Ba2AlNbO6 (space group Fm-3m, no. 225), Ba vacancy by r2SCAN with HSE06 band edges (remark: further charges may be stable) => number of unpaired electrons per defect of charge +2 0.00, number of unpaired electrons per defect of charge -1 1, number of unpaired electrons per defect of charge -2 0.00
ZrNBr (space group R-3m, no. 166), N-site C by r2SCAN+rVV10 with HSE06 band edges (remark: further charges may be stable) => number of unpaired electrons per defect of charge +3 0.00, number of unpaired electrons per defect of charge +2 1, number of unpaired electrons per defect of charge 0 1, number of unpaired electrons per defect of charge -1 0.00
Ruddlesden–Popper Ba3Zr2O7, O-site N, Wyckoff site 8g, x = 0, y = 0.5, z = 0.1 by r2SCAN with HSE06 band edges => number of unpaired electrons per defect of charge +3 2, number of unpaired electrons per defect of charge +2 1, number of unpaired electrons per defect of charge +1 0.00, number of unpaired electrons per defect of charge 0 1, number of unpaired electrons per defect of charge -1 0.00
AgGeSiP3 (space group Cm, no. 8), P on the Si site by r2SCAN with HSE06 band edges => number of unpaired electrons per defect of charge 0 1, number of unpaired electrons per defect of charge -1 0.00
ordered Sn0.5Ge0.5O2 (space group Cmmm, no. 65), Sn-site Al by r2SCAN with HSE06 band edges (remark: further charges may be stable) => number of unpaired electrons per defect of charge 0 1, number of unpaired electrons per defect of charge -1 0.00
ordered Mg0.75Zn0.25O (space group Pm-3m, no. 221), Mg vacancy by r2SCAN with HSE06 band edges (remark: further charges may be stable) => number of unpaired electrons per defect of charge -1 1, number of unpaired electrons per defect of charge -2 0.00
β-Ca2SiO4 (space group P21/c), Li on Ca's site, site 4e at 0.3 0.66 0.57 by r2SCAN with HSE06 band edges (remark: further charges may be stable) => number of unpaired electrons per defect of charge 0 1, number of unpaired electrons per defect of charge -1 0.00
Ca3SbBO3 (space group P63/mmc, no. 194), Sb on the O site by r2SCAN with HSE06 band edges (remark: further charges may be stable) => number of unpaired electrons per defect of charge +2 1, number of unpaired electrons per defect of charge +1 0.00, number of unpaired electrons per defect of charge -1 0.00